According to RPBE + harmonic transition-state theory on rescaled rev-vdW-DF2 geometries and vibrations, outward diffusion of O at the Al/Co-terminated CoAl(110) surface (1.5 O atoms/nm², from its most stable site 2.15 to 4.3 Å deep to that up to 2.15 Å deep) (remark: not checked against measurements; almost no barrier, so only a formal rate) has a log₁₀ k (T = 200 °C, k in s⁻¹) of 12.9, a log₁₀ k (T = 300 °C, k in s⁻¹) of 12.9 and a log₁₀ k (T = 400 °C, k in s⁻¹) of 12.9.
According to rev-vdW-DF2 + harmonic transition-state theory, out-diffusion of nitrogen at the Al-terminated (001) surface of θ-CuAl₂ (N_sub → N_ads at 1.4 atoms nm⁻², minimum-energy sites, subsurface site taken within the first 2.15 Å) (remark: not checked against measurements) has a log₁₀ k (T = 200 °C, k in s⁻¹) of 5.0, a log₁₀ k (T = 300 °C, k in s⁻¹) of 6.4 and a log₁₀ k (T = 400 °C, k in s⁻¹) of 7.4.
At the transition-state theory on r2SCAN+rVV10 level, the reaction Zr-O + H2O → Zr-OH + H-O of one molecule with one Zr-O bond in a-ZrSiO₄ (reaction at Zr in 8-fold O coordination, cleaving a representative 1.99 Å bond to O that links 1 Si and 1 Zr at an angle of 160°) (remark: not checked against measurements; a learned potential made the glass; other bonds change too; the search is unsure in glasses with a metal; includes the molecule's move from another atom, where it may react more easily; rough, as the saddle's unstable mode wasn't resolved; the attacked bond doesn't fully break; a higher saddle may lie on the way; no tunnelling or back reaction) shows a log10 rate coefficient (s⁻¹, molecule already at the bond, 400 °C) of -5.9 and a log10 rate coefficient (s⁻¹, molecule already at the bond, 900 °C) of 2.2.
At the rev-vdW-DF2 + harmonic transition-state theory level, inward migration of atomic carbon at the (100) surface of rhodium (1.7 × 10¹⁴ C atoms/cm², migration from the most favorable site no deeper than 2.15 Å to the most favorable one 2.15–4.3 Å deep) shows a log₁₀ k (T = 200 °C, k in s⁻¹) of -5.8, a log₁₀ k (T = 300 °C, k in s⁻¹) of -2.5 and a log₁₀ k (T = 400 °C, k in s⁻¹) of -0.2.